DFT results

Compound  System  Theory  Remark  Co-adsorption energy of both molecules before reaction (negative if bound) [eV]  Reaction energy (from the separated reactants to the separated products) [eV]  Reaction energy (from the separated reactants to the adsorbed products, before desorption) [eV]  Desorption energy of both gaseous products [eV]
hydroxylated α-cristobalite SiO₂(101) with 4.9 single silanols per nm²  reaction O-Ni(iPr-amd)* + H2O + H2O → O-Ni(OH)* + HiPr-amd + H2O (co-reactant's ligand exchange; following O-H* + Ni(iPr-amd)2 → O-Ni(iPr-amd)* + HiPr-amd; the grafted Ni is bonded to one O and one OH of the surface; iPr-amd = N,N'-diisopropylacetamidinato), slab model with a 1.63 nm² lateral cell  HSE06-D3(BJ)//r2SCAN+rVV10  not checked against measurements; the reference surface isn't in its lowest form; the reference surface relaxed to a lower form  -1.63  0.50  -1.50  2.01